Simulation summary

Crystal  Symmetry  Case  Functional  Remark  Ideal strength under uniaxial strain (first maximum of the true stress) [GPa]  Engineering strain at the peak of the tensile stress–strain curve [%]  Ideal strength divided by the uniaxial-strain modulus
C  Fd-3m  in uniaxial strain normal to (111), lateral lattice held  DFT (r2SCAN)  not checked against measurements  86.5  12.8  0.070